(100)-oriented GaFe₂As surface (space group P2₁), film 4.5 angstroms in thickness / GGA-PBE (remark: doubtful) / IP: 4.38 eV
(001)-oriented CdCl₂ surface (space group Pnnm), film 5.8 angstroms in thickness / GGA-PBEsol / surface formation energy: 0.36 J/m2